Calculated properties

Formula  Space group  Theory  E_f [eV per atom]
Li4Re5N10  Cm  r2SCAN  -0.53